Calculated properties

| formula | symmetry | case | theory | layer spacing in the crystal [Å] | shortest contact between layers [Å] |
|---|---|---|---|---|---|
| TaS₂ | #194 | layer: kind 1 of 2 | r²SCAN+rVV10 | 5.99 | 3.50 |
| Sm(NH2SO3)3·H2O | P-1 | - | r²SCAN+rVV10 | 8.44 | 1.84 |
| Ta₂NiTe₆ | #12 | - | r²SCAN+rVV10 | 6.77 | 3.80 |
| FeNbTe₅ | #11 | - | r²SCAN+rVV10 | 9.15 | 3.72 |
| TaSe₂ | #12 | - | r²SCAN+rVV10 | 6.27 | 3.51 |
| Ho(OH)₂Cl | #11 | - | r²SCAN+rVV10 | 6.28 | 2.45 |
| C₁₆H₁₆Ag₂F₆N₂O₆S₄ | #2 | - | r²SCAN+rVV10 | 10.78 | 2.15 |
| BaPbI | R-3m | - | r²SCAN+rVV10 | 12.33 | 4.28 |
| Tm(OH)₂Cl | #11 | - | r²SCAN+rVV10 | 6.28 | 2.46 |
| C4H6CuO6 | P21/c | - | r²SCAN+rVV10 | 4.70 | 1.58 |
| Pd3IrTe8 | C2/m | - | r²SCAN+rVV10 | 5.23 | 3.31 |
| IrNb9S20 | P-1 | - | r²SCAN+rVV10 | 5.93 | 3.37 |